First-principles data

Q: What does CCSD(T)//ωB97X-D3(BJ) give for dissociative electron attachment to gas-phase BBr2(SH) yielding BBr(SH)⁻ + Br (remark: not checked against measurements)?
A: The reaction threshold energy from thermochemistry at 0 K is 2.83 eV.

Task: estimate the ωB97M-V//ωB97X-D3(BJ) result for gaseous TeMeBr (name: bromo(methyl)tellurium) (remark: not checked against measurements).
Answer: vertical ionization energy 8.26 eV, adiabatic ionization energy 8.21 eV, vertical electron affinity EA_v 0.52 eV, AEA 1.62 eV and negative-ion vertical detachment energy 2.57 eV

Q: What does HSE06 on r²SCAN geometries give for an O atom (bonded to 2 Ga and 1 Zn; to 1 In, 2 Ga and 1 Zn without the defect; 2.89 Å from the defect) at interstitial H (charge +1; as a hydroxyl; nearest metals Zn at 2.3 Å, In at 2.4 Å, Ga at 2.5 Å, Zn at 2.7 Å and In at 3.0 Å) in amorphous indium gallium zinc oxide with an atomic ratio of In:Ga:Zn = 4:2:3 (remark: such values missed their lab check; a learned potential made the glass; includes a lasting rearrangement of the glass)?
A: The ¹⁷O quadrupole coupling constant (C_Q) is 3.25 MHz.

Task: estimate the HSE06 ΔSCF result for an N atom (bonded to 3 Si at 1.69 to 1.78 Å; 2.9 Å from the defect's centre; 6.5 Å into the amorphous Si3N4 from the interface) at an N vacancy (charge -1; 4.6 Å into the amorphous Si3N4 from the interface) in a stack of SiO2 on the Si3N4 substrate (remark: atoms' shifts narrowly missed their lab check; one small model of the interface).
Answer: defect-induced shift in the N 1s binding energy of the same atom -0.42 eV

Task: estimate the r²SCAN-D4//ωB97X-D3(BJ) result for the gas-phase dissociative electron attachment e⁻ + Ni(iPr-amd) → Ni⁻ + iPr-amd (iPr-amd: N,N'-diisopropylacetamidinato) (remark: not checked against measurements).
Answer: reaction threshold energy from thermochemistry at 0 K 2.23 eV

Q: What does r²SCAN on HSE06 geometries give for a complex of oxygen-site nitrogen and the gallium vacancy (NO–VGa) in monoclinic Ga2O3 (charge -1, spin 1/2, on the Ga site with 4 O at a mean 1.84 Å and the O site with 3 Ga at a mean 1.87 Å, about C1 symmetry, nucleus: Ga with 3 O at 1.83 to 1.88 Å and 1 N at 1.93 Å, 1.93 Å from the atom with the most spin) (remark: this charge is never the stable one)?
A: The ⁶⁹Ga quadrupole coupling constant is 35.8 MHz and the local spin population from Voronoi analysis is 0.003 electrons.

Task: estimate the ωB97M-V with measured sublimation enthalpies result for the reaction Ir(C2H4)2(acac)(g) + 7 HCOOH(g) → Ir(s) + 16 CO(g) + 29/2 H2(g) (acac: acetylacetonate) (remark: this method missed its lab check).
Answer: ΔH_298K for the reaction 12.43 eV

Q: What does CCSD(T)//ωB97X-D3(BJ) give for the gas-phase dissociative electron attachment e⁻ + SiCl(OMe)2 → SiCl(OMe) + OCH3⁻ (remark: not checked against measurements)?
A: The reaction threshold energy from thermochemistry at 0 K is 1.34 eV.

Task: estimate the rev-vdW-DF2 result for C2H5/RuSi(110) (CsCl-type, Ru/Si-terminated).
Answer: shortest C–Si bond length between adsorbate and surface 1.93 Å, intra-adsorbate C–H bond length 1.10 Å and intra-adsorbate C–C bond length 1.53 Å

Task: estimate the HSE06 result for silicon-site phosphorus (PSi) in β-Si3N4 (charge -2, spin 1/2, about C1 symmetry, nucleus: Si with 4 N at 1.72 to 1.75 Å, 2.59 Å from the atom with the most spin) (remark: this charge is never the stable one; the isotropic part lacks core polarization).
Answer: Fermi-contact hyperfine coupling a for silicon-29 -13.0 MHz and ²⁹Si dipolar hyperfine coupling T (A∥ = a_iso + 2T) -2.10 MHz

Task: estimate the r²SCAN-D4//ωB97X-D3(BJ) result for bond scission in a free AlH2(PH3) molecule to form AlH2 and PH3 (remark: not checked against measurements).
Answer: bond dissociation energy (BDE) at 0 K 0.70 eV

Task: estimate the binary-encounter-Bethe (BEB) theory on Hartree-Fock orbitals with an ωB97M-V threshold result for gaseous IrMe(CO)2 (name: dicarbonyl(methyl)iridium) (remark: not checked against measurements; Hartree-Fock's electronic state may differ from DFT's).
Answer: rate coefficient for ionization by electron impact (Maxwell–Boltzmann distribution, k_BT_e = 2 eV) 4.2e-16 m³/s, rate coefficient for ionization by electron impact (Maxwell–Boltzmann distribution, k_BT_e = 3 eV) 3e-15 m³/s, rate coefficient for ionization by electron impact (Maxwell–Boltzmann distribution, k_BT_e = 5 eV) 1.8e-14 m³/s and rate coefficient for ionization by electron impact (Maxwell–Boltzmann distribution, k_BT_e = 10 eV) 9.3e-14 m³/s

Q: What does harmonic transition-state theory on rev-vdW-DF2 give for the reaction Al(C2H5)(hfac)* → Al(C2H5)* + hfac* on Al-terminated θ-CuAl2(001) (hfac: hexafluoroacetylacetonate) (remark: this method missed its lab check on barriers; no saddle was found on the path)?
A: The log10 k_fwd (s⁻¹) at 200 °C is 1.0, the log10 k_fwd (s⁻¹) at 300 °C is 3.3 and the log10 k_fwd (s⁻¹) at 400 °C is 5.0.

Q: What does rev-vdW-DF2//r²SCAN+rVV10 give for AlMe2(OiPr) adsorbed on Si(100)-(2×1), with one Cl on each dimer atom (coverage 0.85 per nm², reacted: split into AlC4H10OCl (with Cl from the surface, unbound) and CH3 (on Si), 1 Al-C bond opened) (remark: not checked against measurements; counts from the monomer, though the vapour can be largely dimers; other products may be lower)?
A: The adsorption energy of the reacted state relative to the gas-phase molecule (negative if exothermic) is -1.34 eV.

Q: What does r²SCAN + T-matrix and Boltzmann transport give for the oxygen monovacancy (V_O) in ZnInGaO4 (space group R3m, no. 160) (uncharged defect, oxygen position with 1 Ga and 3 In in the first shell, ordered lattice, mean over crystal directions) (remark: this method missed its lab check; the real, disordered material conducts heat much less well; a lower structure may have been missed; this charge state may not be the stable one)?
A: The critical defect density n_c for a 10% loss of lattice thermal conductivity (LTC) at 300 K is 1.9e+19 cm⁻³ and the critical defect density n_c for a 50% loss of lattice thermal conductivity (LTC) at 300 K is 4.5e+20 cm⁻³.

Q: What does r²SCAN+rVV10 give for the reaction BH3(g) → BH2* + H* (dissociative adsorption) at the two atoms of one dimer (bare Ge and bare Ge) on Si0.5Ge0.5 (001) 2x1, clean, fully strained to Si, in-plane strain −2.0% (surface supercell of 2.36 nm²) (remark: one random arrangement of the alloy)?
A: The d(B–Ge) at the TS (bond formed) is 2.02 Å, the d(H–Ge) at the TS (bond formed) is 1.58 Å, the R(B-H) in the transition-state geometry, bond broken is 1.90 Å and the minimum possible magnitude of the imaginary frequency at the saddle point is 388 1/cm.

Q: What does r2SCAN give for an In atom (neighbours O at 2.06, 2.12, 2.16, 2.18 and 2.29 Å; nearest metal In at 3.07 Å; 2.04 Å from the defect) with the most spin in its sphere at an O vacancy (charge +1; the missing O was bonded to 3 In and 1 Zn; nearest metals In at 2.0 Å, Zn at 2.1 Å, In at 2.3 Å, In at 2.3 Å and In at 3.7 Å) in amorphous indium gallium zinc oxide with an atomic ratio of In:Ga:Zn = 2:1:1 (remark: not checked against measurements; a learned potential made the glass; it may ionize in a larger cell; this method's Ga and In couplings were 30 to 70% too small in two measured radicals; the isotropic part lacks core polarization; this form is never the stable one in HSE06)?
A: The ¹¹⁵In isotropic hyperfine coupling constant is 1296 MHz, the ¹¹⁵In hyperfine coupling tensor principal component (smallest in magnitude) is 1259 MHz, the ¹¹⁵In A-tensor principal value (middle by absolute value) is 1262 MHz and the ¹¹⁵In HFCC (largest-magnitude principal component) is 1367 MHz.

Q: What does HSE06 give for Ir2P (space group Fm-3m) (r2SCAN structure) (remark: the lattice has imaginary phonons at 295 K in one or more functionals)?
A: The mean Fermi velocity v_F is 13.4 ×10⁵ m/s.

Q: What does r²SCAN+rVV10 give for a Cl atom (bonded to Mo, and to Cu of the surface; one of 2 alike) of intact adsorbed MoOCl4 on bare Cu(111) (coverage 1.14 per nm²) (remark: at best metastable, as a reacted form is lower)?
A: The chlorine–molybdenum bond length is 2.41 Å, the length of the Cl-Cu bond to the substrate is 2.35 Å and the height relative to the topmost heavy atom of the surface before adsorption is 2.4 Å.

Q: What does r²SCAN on HSE06 geometries give for a tungsten interstitial (W(i)) in monoclinic HfO2 (charge -1, spin 1/2, about C1 symmetry, nucleus: O with 3 Hf at 2.13 to 2.21 Å and 1 W at 2.14 Å, 2.14 Å from the atom with the most spin) (remark: the sign means little, as η is near 1)?
A: The ¹⁷O NQCC is -2.51 MHz.

Task: estimate the PBEsol + Boltzmann transport with a constant relaxation time result for Y5Ir3 (space group P63/mcm, no. 193) (r²SCAN geometry) (remark: the same calculation in r2SCAN missed its lab check on Hall coefficients for a constant mean free path; the structure isn't fully relaxed; the mean Hall coefficient's sign depends on the scattering that is assumed).
Answer: ordinary low-field Hall coefficient R_H for B ∥ a at 295 K (negative for electrons) 0.772 ×10⁻¹⁰ m³/C, ordinary Hall coefficient R_0 in the low-field limit (T = 295 K, H ∥ c, negative for electrons) -3.91 ×10⁻¹⁰ m³/C and directional mean of the ordinary Hall coefficient for ω_cτ ≪ 1 at 295 K (R_H < 0 for electrons) -0.787 ×10⁻¹⁰ m³/C

Task: estimate the transition-state theory on ωB97M-V//r²SCAN+rVV10 result for the reaction O-H* + HfCp(NMe2)3 → O-Hf(C5H5)(NMe2)2* + HNMe2 (HfCp(NMe2)3 = (cyclopentadienyl)tris(dimethylamido)hafnium) at a full inhibitor layer of trimethoxy(phenyl)silane (bound by SiPh(OMe)3 + H* → SiC8H11O2* + CH4O; 2.1 per nm²), less one molecule per cell, on OH-terminated amorphous SiO2 (4.1 OH nm⁻²) (surface cell area 1.45 nm², p = 10 Pa) (remark: not checked against measurements; one patch of a glass that a learned potential made; the reference layer relaxed to a lower form; the slab has a lower form; with estimated vibrations).
Answer: Arrhenius activation energy of the surface reaction starting from the adsorbed state at 250 °C 0.18 eV, base-10 logarithm of the unimolecular rate constant from the adsorbed state in s⁻¹ at 250 °C 10.3, log10 of the reverse rate constant in s⁻¹ at 250 °C 5.9 and base-10 logarithm of the reactive sticking coefficient, 250 °C 0.0

Q: What does LDA give for ZnO (wurtzite), Be content 25% of cation sites ((0001) film, -3% epitaxial strain, one Zn36Be12O48 SQS supercell) (remark: not checked against measurements)?
A: The static relative permittivity ε_r normal to c at constant strain is 8.22 and the clamped static relative permittivity along the c axis is 9.32.

Task: estimate the r²SCAN+rVV10 result for the reaction Al (second layer) + Ge (top layer) → Al (top layer) + Ge (second layer) (direct exchange between the top two layers; the two bonded atoms swap places directly, with no adatom or vacancy to help) on clean Si(001)-(2×1) with a top layer of Ge (surface supercell of 2.36 nm²) (remark: not checked against measurements).
Answer: activation barrier relative to an intermediate 1.20 eV and reverse reaction barrier 1.51 eV

Task: estimate the r2SCAN result for an As dangling bond (backed by one Al, one Ga and one In) with added OH near the interface of Al2O3 on As-terminated In0.5Ga0.5As(001) (In0.5Ga0.5As side of interface 2 with Al2O3 (lower In0.5Ga0.5As(001) face, As-terminated), distance 0.8 Å) (remark: one site in one model; shallow levels aren't counted; a lower structure may be missing; the passivant doesn't stay bonded at the defect; the defect moves or rebonds away from this site).
Answer: stable charge state across the In0.5Ga0.5As band gap -1 e

Task: estimate the r²SCAN-D4//ωB97X-D3(BJ) result for dissociative electron ionisation of an isolated LaBr3 molecule giving neutral LaBr2, Br⁺ and 2 outgoing electrons (remark: not checked against measurements).
Answer: reaction threshold energy from thermochemistry at 0 K 16.48 eV

Q: What does r²SCAN+rVV10 give for rock-salt GaN co-doped with 25 at.% Ca and 25 at.% Ti (cation basis) (cell and ions relaxed to zero stress, single Ga24Ca12Ti12N48 SQS cell) (remark: not checked against measurements)?
A: The a lattice parameter is 4.453 Å.

Q: What does harmonic transition-state theory on RPBE//rev-vdW-DF2 give for SiCl4* → SiCl3* + Cl* on the Mo/Si-terminated (110) surface of tetragonal MoSi2 (remark: the barrier may be too low, as DFT didn't follow the whole path)?
A: The log10 k_fwd (s⁻¹) at 200 °C is 9.8, the log10 k_fwd (s⁻¹) at 300 °C is 10.3, the log10 k_fwd (s⁻¹) at 400 °C is 10.6, the log10 of the backward rate constant in site⁻¹ s⁻¹ at 300 °C and unit coverages is 5.7 and the log10 of the reactive sticking probability at 300 °C is -2.7.

Q: What does r²SCAN on r²SCAN+rVV10 geometries give for a Si atom (in Cl2HSi; bonded to H and 2 Cl, and to O of the surface) of the adsorbed product of the step O-H* + SiHCl3 → O-SiHCl2* + HCl on hydroxylated α-Al2O3(0001), with 15.3 bridging OH per nm² (coverage 0.73 per nm²) (remark: the product may have lower forms)?
A: The Q_Bader of Si (ground state) is 2.92 e, the QTAIM charge of Si in the presence of the core hole, including the hole's charge is 2.48 e and the extra electrons in the adsorbate's Bader volumes with the core hole relative to the ground state (overestimate of charge transfer) is 0.31.

Q: What does r²SCAN+rVV10 give for a bilayer of MoSSe (S-Mo-Se from the bottom) on MoSe2 with its upper layer shifted 7/12 of the cell's long diagonal from AbA AcA stacking (sites lettered from the bottom, anions in capitals, strained to a common lattice, AbA BaB is at 1/3) (remark: not checked against measurements)?
A: The E − E(AbA BaB) is 19.89 meV per unit cell, the interlayer gap Δz between the interfacial atomic planes is 3.257 Å and the electrostatic potential difference (vacuum above minus vacuum below) is 636.4 mV.

Q: What does r²SCAN+rVV10 give for MeSH adsorbed on bare θ-TaN(0001), ending in Ta (associative (non-dissociative) adsorption at 1.12 nm⁻²) (remark: the surface is metastable, as it has a lower form; at best metastable, as a reacted form is lower in r2SCAN+rVV10)?
A: The slab deformation energy is 0.06 eV, the adsorbate distortion energy is 0.04 eV, the interaction term of the adsorption energy, with adsorbate and surface in their deformed geometries is -2.42 eV, the non-local dispersion part of the adsorption energy is -0.33 eV, the ΔZPVE upon adsorption is 0.05 eV and the highest adsorbate harmonic frequency is 3143 1/cm.

Q: What does r2SCAN give for S at the [1-100](11-24) STGB in hcp Ru (tilt axis [1-100], boundary plane (11-24)) (ground-state solute position, one solute per 0.65 nm² of boundary)?
A: The smallest S-Ru spacing around the S solute is 2.22 Å, the Bader charge of the S solute is -0.61 e and the S solute Voronoi volume is 11.1 Å³.